DFT results

| Formula | System | Functional | Remark | Result |
|---|---|---|---|---|
| one C atom filling a single Si vacancy in the top atomic layer of the Si-terminated (011) facet of IrSi | axes chosen so that b < a < c | RPBE on rescaled rev-vdW-DF2 geometries | the same calculation in rev-vdW-DF2 missed its lab check on pure metals | formation energy of substitutional C at the Si site with respect to CH4(g) − 2 H2(g) and Si(s) 4.23 eV; energy of segregation from the corresponding site 4.5 Å deep to this site (negative if favorable) -1.12 eV |
| Ni in place of one Cu atom 3.6 Å below the Cu(100) surface | - | r²SCAN+rVV10 on rescaled rev-vdW-DF2 geometries | the same calculation in rev-vdW-DF2 missed its lab check on pure metals | formation energy of substitutional Ni with respect to elemental solid Cu and ferromagnetic bulk Ni 0.04 eV; energy of segregation from the corresponding site 5.4 Å deep to this site (negative if favorable) 0.00 eV |
| substitutional I at the Ti site 4.0 Å below the Al-terminated Al3Ti(110) surface | structural relaxation displaces iodine from the site | BEEF-vdW on rescaled rev-vdW-DF2 geometries | the same calculation in rev-vdW-DF2 missed its lab check on pure metals; a host atom moved far off its site | ΔE for host + HI(g) → host with I replacing one Ti + ½ H2(g) + Ti(s) 3.77 eV |
| substitutional N impurity at a lattice site 2.2 Å beneath the (110) surface of Nb | structural relaxation displaces nitrogen from the site | r²SCAN+rVV10 on rescaled rev-vdW-DF2 geometries | the same calculation in rev-vdW-DF2 missed its lab check on pure metals; metastable, as a structure with a displaced host atom lies over 1 eV lower | substitution energy of N for Nb (N referenced to gas-phase NH3 minus 3/2 H2, Nb to solid Nb) 0.92 eV; energy of segregation from the corresponding site 4.6 Å deep to this site (negative if favorable) 0.22 eV |
| substitutional Pt at the Ni site 4.0 Å below the Ni/Si-terminated NiSi(111) surface | axes chosen so that b < a < c | BEEF-vdW on rescaled rev-vdW-DF2 geometries | the same calculation in rev-vdW-DF2 missed its lab check on pure metals | energy to replace one nickel atom with platinum, using solid platinum and ferromagnetic solid nickel as reservoirs -0.14 eV |
| substitutional W at the Ru site 1.3 Å below the Al-terminated RuAl(100) surface | - | r²SCAN+rVV10 on rescaled rev-vdW-DF2 geometries | the same calculation in rev-vdW-DF2 missed its lab check on pure metals | substitution energy of W for Ru relative to bulk W and bulk Ru 2.39 eV; energy of segregation from the corresponding site 4.3 Å deep to this site (negative if favorable) 1.07 eV |
| In replacing one Ni atom at a depth of 3.8 Å in Ni-terminated δ-Ni2Si(100) | lattice parameters b < a < c, In moves off the lattice site on relaxation | r²SCAN+rVV10 on rescaled rev-vdW-DF2 geometries | the same calculation in rev-vdW-DF2 missed its lab check on pure metals; the clean slab may be magnetic; a host atom moved far off its site | energy to replace one nickel atom with indium, referred to gaseous InH3 less 3/2 H2 and to ferromagnetic solid nickel 0.53 eV |
| C in place of one Si atom 5.1 Å below the Si/Ti-terminated Ti5Si3(0001) surface | - | r²SCAN+rVV10 on rescaled rev-vdW-DF2 geometries | the same calculation in rev-vdW-DF2 missed its lab check on pure metals; the slab may have a lower magnetic state | formation energy of substitutional C at the Si site with respect to CH4(g) − 2 H2(g) and Si(s) 3.19 eV |
| Ti in place of one Nb atom 4.1 Å below the Si-terminated NbSi2(10-12) surface | - | rev-vdW-DF2 | this method missed its lab check on pure metals | substitution energy of Ti for Nb relative to bulk Ti and bulk Nb 0.04 eV |
| substitutional Sn impurity at a lattice site 2.5 Å beneath the (111) surface of Mo | - | r²SCAN+rVV10 on rescaled rev-vdW-DF2 geometries | the same calculation in rev-vdW-DF2 missed its lab check on pure metals | Sn-for-Mo substitution energy vs. α-Sn(s) and Mo(s) 1.19 eV; energy of segregation from the corresponding site 5.2 Å deep to this site (negative if favorable) 0.18 eV |
| substitutional N at the Mo site 1.7 Å below the Si-terminated (10-11) surface of hexagonal MoSi2 | structural relaxation displaces nitrogen from the site | r²SCAN+rVV10 on rescaled rev-vdW-DF2 geometries | the same calculation in rev-vdW-DF2 missed its lab check on pure metals; metastable, as a structure with a displaced host atom lies lower | substitution energy of N for Mo (N referenced to gas-phase NH3 minus 3/2 H2, Mo to solid Mo) 2.72 eV; energy of segregation from the corresponding site 4.6 Å deep to this site (negative if favorable) -1.99 eV |
| substitutional In at the Mo site 4.1 Å below the Si-terminated Mo3Si(110) surface | - | rev-vdW-DF2 | this method missed its lab check on pure metals | substitution energy of In for Mo (In referenced to gas-phase InH3 minus 3/2 H2, Mo to solid Mo) 0.76 eV |
| arsenic replacing one host atom in the outermost plane of the titanium (0001) surface | - | RPBE on rescaled rev-vdW-DF2 geometries | the same calculation in rev-vdW-DF2 missed its lab check on pure metals; magnetic, but relaxed without spin | substitution energy of As for Ti (As referenced to gas-phase AsH3 minus 3/2 H2, Ti to solid Ti) -3.11 eV; energy of segregation from the corresponding site 4.5 Å deep to this site (negative if favorable) -1.15 eV |
| one copper atom incorporated in gamma-phase TiAl at the aluminum lattice site 2.7 Å below the (110) surface terminated by aluminum | indices given with respect to the four-atom unit cell | rev-vdW-DF2 | this method missed its lab check on pure metals | substitution energy of Cu for Al relative to bulk Cu and bulk Al 0.65 eV; energy of segregation from the corresponding site 5.5 Å deep to this site (negative if favorable) -0.04 eV |
| N in place of one Si atom 5.4 Å below the Sc-terminated ScSi(010) surface | axes c < a < b, N relaxes off the site | RPBE on rescaled rev-vdW-DF2 geometries | the same calculation in rev-vdW-DF2 missed its lab check on pure metals | substitution energy of N for Si (N referenced to gas-phase NH3 minus 3/2 H2, Si to solid Si) 2.08 eV |
| N in place of one Ta atom 0.6 Å below the N-terminated ε-TaN(10-11) surface | structural relaxation displaces nitrogen from the site | r²SCAN+rVV10 on rescaled rev-vdW-DF2 geometries | the same calculation in rev-vdW-DF2 missed its lab check on pure metals; metastable, as the impurity lies over 1 eV lower away from the site | substitution energy of N for Ta (N referenced to gas-phase NH3 minus 3/2 H2, Ta to solid Ta) 3.27 eV |
| Ti-for-Ta substitution in amorphous Cu50Ta50 | unweighted average over sites | RPBE on r²SCAN geometries | not checked against measurements; a learned potential made the glass; only 2 sites gave a value | formation energy of the substitutional atom, bulk Ti and Ta references -0.21 eV |
| substitutional Br at the Si site 4.2 Å below the Ru/Si-terminated CsCl-type RuSi(110) surface | - | RPBE on rescaled rev-vdW-DF2 geometries | the same calculation in rev-vdW-DF2 missed its lab check on pure metals | ΔE for host + HBr(g) → host with Br replacing one Si + ½ H2(g) + Si(s) 5.50 eV |
| substitutional S at the Co site 0.1 Å below the Co/Si-terminated CoSi(100) surface | structural relaxation displaces sulfur from the site | r²SCAN+rVV10 on rescaled rev-vdW-DF2 geometries | the same calculation in rev-vdW-DF2 missed its lab check on pure metals; the slab may have a lower magnetic state; the clean slab may be magnetic; metastable, as the impurity lies lower away from the site | substitutional formation energy (S from H2S(g) − H2(g), Co to ferromagnetic solid Co) -0.39 eV |
| O in place of one Ru atom 4.2 Å below the Ru(0001) surface | O relaxes off the site | BEEF-vdW on rescaled rev-vdW-DF2 geometries | the same calculation in rev-vdW-DF2 missed its lab check on pure metals | substitutional formation energy E_f (μ_O from gaseous H2O minus H2, μ_Ru from bulk solid Ru) 3.85 eV |
| substitutional O at a lattice site 1.7 Å below the ferromagnetic Ni(100) surface | structural relaxation displaces oxygen from the site | r²SCAN+rVV10 on rescaled rev-vdW-DF2 geometries | the same calculation in rev-vdW-DF2 missed its lab check on pure metals | substitutional formation energy (O from H2O(g) − H2(g), Ni to ferromagnetic solid Ni) 0.44 eV; energy of segregation from the corresponding site 5.2 Å deep to this site (negative if favorable) -2.56 eV |
| P in place of one Si atom 6.1 Å below the Si-terminated CoSi2(111) surface | - | r²SCAN+rVV10 on rescaled rev-vdW-DF2 geometries | the same calculation in rev-vdW-DF2 missed its lab check on pure metals; the thin clean slab is slightly more stable with its upper planes slid | substitution energy of P for Si (P referenced to gas-phase PH3 minus 3/2 H2, Si to solid Si) -0.14 eV |
| N in place of one Ni atom 4.3 Å below the Al-terminated NiAl(100) surface | N relaxes off the site | rev-vdW-DF2 | this method missed its lab check on pure metals; the clean slab may be magnetic | energy to replace one nickel atom with nitrogen, referred to gaseous NH3 less 3/2 H2 and to ferromagnetic solid nickel 2.04 eV |
| Ag in place of one Rh atom 4.5 Å below the stepped Rh(211) surface | - | BEEF-vdW on rescaled rev-vdW-DF2 geometries | the same calculation in rev-vdW-DF2 missed its lab check on pure metals | substitution energy of Ag for Rh relative to bulk Ag and bulk Rh 1.15 eV |